Computed values

* HCOOH on the COD-covered Ru(0001) surface (1.3 COD nm⁻²), 1.59 nm² cell, cod: 1,5-cyclooctadiene: rev-vdW-DF2 shortest adsorbate-to-substrate O–Ru bond distance 2.19 Å, longest oxygen-carbon bond length in the adsorbate 1.31 Å, intramolecular C–H bond length of the adsorbed species 1.10 Å, intramolecular O–H bond length of the adsorbed species 1.04 Å